Computed values

1. ordered AlP0.5As0.5 (space group P-4m2, #115), (110) biaxial strain, ε = -2%: GFN1-xTB (tight binding) volume 21.1 Å³ per atom